First-principles data

The etch step *Hf + *OH + HF(g) + NH3(g) → *Hf-F + H2O(g) + NH3(g) (HF turning OH into H2O, with NH3 as the proton's relay) on hydroxylated m-HfO2(001) [7.6 bridging OH nm⁻²] (1.06 nm^2 surface supercell) was studied in HSE06-D3(BJ)//r²SCAN+rVV10 (remark: not checked against measurements; a barrierless path may exist; a better way to the gas may need less; a higher saddle may lie on the way; the saddle covers only a later part of the step), where its overall barrier (largest rise from any state to a later one, desorption included) equals 2.30 eV.

Within RPBE on rescaled rev-vdW-DF2 geometries, N out-diffusion at the Mo/Si-terminated tetragonal MoSi2(110) surface (least tightly bound of 5 adsorbed N per cell (9.3 per nm²), returning to its most stable surface site from its most stable site up to 2.15 Å below, with the others kept on the surface) (remark: not checked against measurements; the layer reconstructs the surface, and other reconstructions may be lower; a whole plane shifted sideways, so it may depend on the slab's size) is found to have an overall barrier (without zero-point energy) of 1.77 eV.

near-surface diffusion of F deeper into Si/Ti-terminated Ti5Si3(0001) (2.1 F atoms per nm², from the lowest-energy adsorption site to the lowest-energy subsurface site at depth ≤ 2.15 Å) was studied in r²SCAN+rVV10 on rescaled rev-vdW-DF2 geometries (remark: not checked against measurements; the slab may have a lower magnetic state; not fully relaxed), where its overall barrier (without zero-point energy) equals 2.01 eV.

The etch step (*Cl)2(*O)TiCl2 → the surface without it + TiCl4(g) (TiCl4 leaving; once the site has reacted with 4 HCl) on bare anatase TiO2 (001) slab (1.28 nm^2 surface supercell) was studied in rev-vdW-DF2//r²SCAN+rVV10 (remark: not checked against measurements; it's only for a move to another site; other bonds change too; the saddle may be that of another motion; the surface is metastable, as it has a lower form), where its overall barrier (largest rise from any state to a later one, desorption included) equals 1.64 eV.